Computed values

| crystal | symmetry | case | functional | remark | result |
|---|---|---|---|---|---|
| otherwise unpassivated Si(001)-(2×1) | - | reaction Ga(CH3)2* → GaCH3* + CH3* (decomposition of an adsorbed fragment; the group's CH3 moves to a surface Si atom that is three or more bonds from its site, and its Ga atom bonds to a surface Si atom that is two bonds from its site) at the two atoms of one dimer (Si-Ga(CH3)2 and Si-CH3), 2.36 nm² cell | RPBE//r2SCAN+rVV10 | not checked against measurements; a state with two lone dangling bonds may have a lower, spin-polarized form | ΔrE -0.81 eV |
| amorphous In-Ga-Zn oxide (In:Ga:Zn = 10:1:1) | - | O atom (bonded to 4 In; 3.23 Å from the defect) at interstitial H (charge -1; as H on metal; nearest metals In at 1.9 Å, In at 2.2 Å, In at 2.5 Å, In at 3.4 Å and In at 3.6 Å) | HSE06 on r2SCAN geometries | such values missed their lab check; a learned potential made the glass; usually not the lowest form at this charge; includes a lasting rearrangement of the glass | ¹⁷O quadrupolar coupling constant C_Q 1.99 MHz |
| cubic W | Im-3m | free-standing 0.44 nm diameter [100] nanowire, 3 atoms per repeat, 300 K, current along the wire | PBEsol on rescaled r2SCAN geometries | not checked against measurements | conductance in the ballistic limit 3.37 G₀; Sharvin conductance per unit area 1.74 ×10¹⁵ S/m²; ballistic conductance per unit area normalised by its bulk value 1.76; (σ/τ)/(σ/τ)_bulk at equal constant τ 0.737; relative contribution of the majority spin channel to the total ballistic conductance 38 % |
| AlMe3 adsorbed on α-cristobalite SiO2(101) with 4.9 Si-H per nm² | - | coverage 0.61 per nm², intact | ωB97M-V//r2SCAN+rVV10 | not checked against measurements | adsorption energy with respect to half a free trimethylaluminum dimer -0.15 eV |